DFT results

amorphous HfO₂ film surface with an areal OH density of 6.7/nm², reaction [C6H6N]* + GaCl3 → Cl* + [C6H6N]GaCl2 at a full inhibitor layer of aniline (bound by aniline + OH* → C6H6N* + H2O; 4.2 per nm²), less one molecule per cell,, 1.19 nm² slab cell, gas phase at 10 Pa
functional: transition-state theory on HSE06-D3(BJ)//r2SCAN+rVV10
remark: not checked against measurements; from a constrained structure, not a true saddle; one patch of a glass that a learned potential made; with estimated vibrations
log k (base 10, k in s⁻¹) for the surface reaction from the adsorbed state at 250 °C: 6.5

amorphous SiO₂ film surface with an areal OH density of 4.1/nm², reaction C8H18O3P* + H2O → OctPO3H2 + OH* at a full inhibitor layer of octylphosphonic acid (bound by OctPO3H2 + OH* → PC8H18O3* + H2O; 4.1 per nm²), 1.45 nm² slab cell, gas phase at 10 Pa
functional: transition-state theory on rev-vdW-DF2//r2SCAN+rVV10
remark: r2SCAN+rVV10 missed its lab check on layers' densities and losses; a higher saddle may lie on the way; no saddle was found; one patch of a glass that a learned potential made; the reference surface relaxed to a lower form; the slab has a lower form
lg of the reactive collision probability at the surface at 250 °C: -3.0